Computed values

B2GP-PLYP-D3(BJ)//ωB97X-D3(BJ) gives gaseous CrO(OH) (name: hydroxooxochromium) (remark: not checked against measurements; the double hybrid and the other functionals disagree; spin-contaminated) a vertical electron detachment energy of the anion of 2.23 eV.
PBEsol on rescaled r2SCAN geometries gives a suspended (111)-oriented film, 1.9 nm in thickness, of Ag (Fm-3m) (8 atomic layers) (remark: this method missed its lab check on elements' work functions) a Φ of 4.64 eV.
r2SCAN+rVV10 predicts that the Ir(111) surface carrying 23.6 adsorbed fluorine atoms per nm², with no termination before adsorption (0.76 nm² cell) (remark: a rebuilt layer, which a real surface needn't reach) has a Bader charge before modification (mean), lifted surface Ir bonded to 6 added F of -0.07 e and a ⟨q_Bader⟩ after modification, lifted surface Ir bonded to 6 added F of 2.35 e.
HSE06 predicts that a C-on-N substitution next to a N vacancy in sinoite (Si2N2O) (charge +3, spin 1/2, about C1 symmetry, nucleus: Si with 1 O at 1.62 Å, 2 N at 1.70 to 1.73 Å and 1 C at 1.85 Å, 1.85 Å from the atom with the most spin) (remark: the isotropic part lacks core polarization) has a ²⁹Si principal hyperfine coupling constant (smallest in magnitude) of 28.2 MHz, an intermediate-magnitude principal value of the ²⁹Si hyperfine tensor of 29.2 MHz and a largest-magnitude principal component of A(²⁹Si) of 30.1 MHz.
DD-RSH-CAM predicts that the Al interstitial in LiNbO3-type LiTaO3 (remark: a lower state may be missing; the guest may have taken a host atom's site; this method missed its lab check on levels) has a full width at half maximum of the emission band at 300 K for hole capture at charge +2 of 0.62 eV.
rev-vdW-DF2 on r2SCAN+rVV10 geometries gives the reaction Al-O + NH3 → Al-NH2 + H-O of one molecule with one Al-O bond in amorphous HfAl2O5 (at one 1.8 Å bond picked for a low transition state, with the attacked Al bonded to 4 O, and the leaving O to 3 Al at angles of 120° and 131° to the bond) (remark: barely checked against measurements; a learned potential made the glass; other bonds change too; probably about 0.2 eV too low, to judge by coupled cluster on molecules; the search is unsure in glasses with a metal; includes the molecule's move from another atom, where it may react more easily) a transition-state energy above the molecule's lowest state beside the bond of 0.32 eV.
r²SCAN gives monoclinic (P21/c) HfO2 with La on 6.25% of the cation sites and compensating vacancies on 1.56% of the O sites (clamped to the polar phase's (001) plane at -1% biaxial strain, in its own lowest orientation, one quasi-random Hf30La2O63 cell) (remark: not checked against measurements) a tr(ε^S)/3 (static, relative) of 18.1, a static εzz at fixed strain, z along the film normal, the long axis along z and the twofold axis normal to z of 15.8, an average high-frequency dielectric constant ε∞ of 4.57, a minimum principal value of the static relative permittivity tensor at fixed strain of 15.4, a middle eigenvalue of the static dielectric tensor at fixed strain of 19.2 and a greatest principal value of the static relative permittivity tensor at zero strain change of 19.7.
r2SCAN+rVV10//rev-vdW-DF2 predicts that *SiHBr → *SiBr + *H on TaSi2(10-12) (Si-terminated) (remark: the same calculation in rev-vdW-DF2 missed its lab check; the surface itself rearranges) has a transition-state energy relative to the adsorbed reactant of 0.08 eV.
CCSD(T)//ωB97X-D3(BJ) predicts that the EI fragmentation Zr(OH)3 + e⁻ → [OH]⁺ + Zr(OH)2 + 2e⁻ (gas phase) (remark: not checked against measurements; a ground state's spin is unsure) has a 0 K thermochemical threshold energy of 18.71 eV.
ωB97M-V//ωB97X-D3(BJ) gives the gas-phase EI fragmentation pathway RuHF2 + e⁻ → RuHF + F⁺ + 2e⁻ (remark: not checked against measurements; a ground state's spin is unsure) a 0 K thermochemical threshold energy of 22.23 eV.
PBEsol gives polar orthorhombic (Pca21) ZrO2 with Er on 6.25% of the cation sites and compensating vacancies on 1.56% of the O sites (stress-free, one quasi-random Zr30Er2O63 cell, single domain, axis 1 the long one and 3 along the polarization as counted from fluorite) (remark: not checked against measurements) a stiffness matrix element C11 of 348 GPa, a stiffness matrix element C22 of 363 GPa, a stiffness matrix element C33 of 359 GPa, a stiffness matrix element C23 of 125 GPa, a stiffness matrix element C13 of 114 GPa and a stiffness matrix element C12 of 144 GPa.
HSE06 (partly with r2SCAN force constants) + T-matrix and Boltzmann transport predicts that an In-on-Ga substitution in corundum-type Ga2O3 (neutral, 1e20 defects/cm³) (remark: the same calculation in r2SCAN missed its lab check) has a mean inverse phonon lifetime at 1.5 THz from the defect mass difference alone of 0.12 ns⁻¹, a mean inverse phonon lifetime at 2 THz from the defect mass difference alone of 0.50 ns⁻¹, a mean inverse phonon lifetime at 3 THz from the defect mass difference alone of 6.2 ns⁻¹, a mean inverse phonon lifetime at 4 THz from the defect mass difference alone of 27 ns⁻¹, a mean inverse phonon lifetime at 6 THz from the defect mass difference alone of 20 ns⁻¹ and a mean inverse phonon lifetime at 8 THz from the defect mass difference alone of 20 ns⁻¹.
PBEsol predicts that polar orthorhombic (Pca21) Hf0.5Zr0.5O2 with Ce on 6.25% of the cation sites (stress-free, one quasi-random Hf15Zr15Ce2O64 cell, single domain, axis 1 the long one and 3 along the polarization as counted from fluorite) (remark: not checked against measurements) has a piezoelectric coefficient d33 of -2.6 pm/V, a piezoelectric coefficient d31 of -2.2 pm/V, a piezoelectric coefficient d32 of -2.4 pm/V, a piezoelectric coefficient d15 of -2.4 pm/V, a piezoelectric coefficient d24 of 8.7 pm/V and a d33,f piezo coefficient of a clamped thin film (c-axis direction) of -4.15 pm/V.
r2SCAN with spin–orbit coupling gives LiRhIn2 (Fm-3m) (remark: not checked against measurements) a ρ₀λ product (constant mean free path approximation) of 9.59 ×10⁻¹⁶ Ω m².
HSE06 (relaxed in HSE06) gives one F atom replacing one O atom in a-InGaZnO4 cooled at a rate of 270 K ps⁻¹ (remark: a learned potential made the glass; not checked against measurements; the sites that gave a value needn't be typical) a standard deviation over sites of the reaction energy for filling the O vacancy from ½F2 (charge 0 when empty, +1 when filled, Fermi level at the CBM) of 0.39 eV and a standard deviation over sites of the reaction energy for filling the O vacancy from ½F2 (charge +2 when empty, +1 when filled, Fermi level at the CBM) of 0.56 eV.
PBEsol on HSE06 geometries predicts that interstitial Zr in monoclinic ZrO2 (P21/c) (charge -1, spin 1/2, about C1 symmetry, nucleus: Zr with 7 O at 2.04 to 2.29 Å, 3.37 Å from the atom with the most spin) has a Voronoi atomic spin population ρ of 0.015 electrons.